vdW-DF2 gives Sr3MnO (space group Pm-3m) a D(E) averaged from about 0.2 eV below to about 0.2 eV above E_F of 0.949 states/eV per atom, an arithmetic mean of the Voigt and Reuss shear moduli of 19.54 GPa, a Hill-averaged Young's modulus of 49.29 GPa, an elastic stiffness c11 of 52.16 GPa, an elastic stiffness c12 of 25.46 GPa and an elastic stiffness c44 of 25.23 GPa.

GGA-PBEsol gives SrCd4Ge3 (space group P4/mmm) a D(E) averaged from about 0.2 eV below to about 0.2 eV above E_F of 0.235 states/eV per atom.